compound	space group	method	remark	result
(001) Sr2HfS4 surface	Pbca	r²SCAN	-	surface energy 0.4 J/m²
ZnBeSe2	I-42d	the study of doping limits (r2SCAN, against HSE06's band edges)	-	n-type doping limit below the conduction-band bottom 0.86 eV; p-type doping limit above the valence-band top -0.51 eV; higher doping limit 0.86 eV
Ba3CaIr2O9	P-3m1	r²SCAN	the magnetic order is undecided	largest atomic moment 0.80 μB; magnetisation 0.00 T; size of the spin polarisation at Fermi level 0.00 %; lead of parallel spins over the best other order -1 meV per magnetic atom
(111) L12 hafnium trialuminide surface	-	r²SCAN	-	adsorption energy of F by r2SCAN -1.253 eV